Computed values

DFT-r2SCAN gives triclinic CaBiO<sub>5</sub>P [P-1] a highest LO frequency of the IR-active modes of 1116 1/cm.
DFT-r2SCAN predicts that trigonal MgY<sub>6</sub>Si<sub>2</sub>S<sub>14</sub> [P3] has a highest LO frequency of the IR-active modes of 581 1/cm.